Computed values

With HSE06, we obtain for RbVMoCl$_{6}$ [#156] a maximum atomic magnetic moment μ$_{max}$ of 2.38 μ_B and a magnetic polarization J of 0.00 T. Calculations on LiAlW$_{2}$O$_{8}$ [#3] with r2SCAN yield an E$_{form}$ of -2.56 eV atom⁻¹. Calculations on Ho$_{5}$O$_{5}$Br$_{3}$Cl$_{2}$ [#85] with r2SCAN yield a theoretical density of 6.23 g/cm3 and an energy above the lowest-energy combination of other phases of 24 meV per atom. With r2SCAN, we obtain for TlLaOSe [#12] an E$_{form}$ of -2.19 eV atom⁻¹. With r2SCAN, we obtain for RbScTiO4 [I-4] a net magnetic moment μ of 0.00 μ_B/atom. With PBE, we obtain for Ho4OsBr4 [C2/c] an E$_{form}$ of -1.28 eV atom⁻¹. Calculations on MoS3SeV [No. 156] with r²SCAN+rVV10 yield an E$_{form}$ of -0.97 eV atom⁻¹. With r2SCAN, we obtain for Ag$_{2}$VO$_{4}$ [#74] a maximum atomic magnetic moment μ$_{max}$ of 0.40 μ_B, a magnetic polarization J of 0.00 T and a magnetic energy difference ΔE = E$_{other}$ − E$_{FM}$ (lowest-energy other order) of -16 meV per magnetic atom. Calculations on TlLu2S2I3 [Imm2] with PBE yield an E$_{form}$ of -1.45 eV atom⁻¹. Calculations on Tl$_{3}$LaTe$_{3}$ [#161] with r²SCAN+rVV10 yield a theoretical density of 7.65 g/cm3 and a crystal binding energy relative to isolated atoms of 3.56 eV atom⁻¹. Calculations on Al$_{3}$BO$_{6}$ [#2] with r2SCAN yield a theoretical density of 3.80 g/cm3, an energy above the lowest-energy combination of other phases of 138 meV per atom and a crystal binding energy relative to isolated atoms of 6.41 eV atom⁻¹. Calculations on K$_{4}$NbO$_{4}$ [#82] with r2SCAN yield a theoretical density of 2.18 g/cm3 and a crystal binding energy relative to isolated atoms of 4.39 eV atom⁻¹. With PBE, we obtain for Mn$_{3}$Co$_{4}$Sn [#123] an E$_{form}$ of -0.03 eV atom⁻¹. With HSE06, we obtain for KAs$_{4}$O$_{6}$Cl [#191] a calculated E$_{g}$ of 4.67 eV. Calculations on lithium hexafluorophosphate (LiPF$_{6}$) [#36] with r2SCAN yield a net magnetic moment μ of 0.00 μ_B/atom. Calculations on LiZn$_{2}$AlS$_{4}$ [#31] with r2SCAN yield a net magnetic moment μ of 0.00 μ_B/atom. Calculations on K$_{2}$NiSiSe$_{4}$ [#1] with HSE06 yield a calculated E$_{g}$ of 2.09 eV. Calculations on La$_{3}$W$_{2}$N$_{6}$ [#139] with r2SCAN yield a calculated E$_{g}$ of 0.00 eV. With HSE06, we obtain for Cu$_{2}$HfTeS$_{2}$ [#12] a calculated direct gap E$_{g}$^dir of 0.42 eV. Calculations on RbHo(SO$_{4}$)$_{2}$ [#164] with HSE06 (remark: 4f levels left out) yield a calculated E$_{g}$ of 7.34 eV. With HSE06, on the structure from r²SCAN, we obtain for indium(I) tetrafluoroborate (InBF$_{4}$) [#121] an ion-clamped dielectric constant from the HSE06 hybrid functional of 2.24. Calculations on Li$_{3}$Ge$_{2}$Si$_{4}$N$_{9}$ [#8] with r2SCAN yield a net magnetic moment μ of 0.00 μ_B/atom. With r2SCAN, we obtain for LiLaC$_{4}$ [#123] a calculated E$_{g}$ of 0.80 eV. With r2SCAN, we obtain for RbNi$_{2}$S$_{3}$ [#166] a calculated E$_{g}$ of 0.74 eV.